Task: estimate the r²SCAN result for VPt on SiGe(001).
Answer: γ_int 0.24 J/m2

Q: What does r2SCAN+rVV10 with HSE06 band edges give for P4/nmm LaCuOSe(100) on F-43m ZnTe(110)?
A: The valence band lineup (LaCuOSe measured from ZnTe) is 0.27 eV and the conduction band lineup (LaCuOSe measured from ZnTe) is 0.86 eV.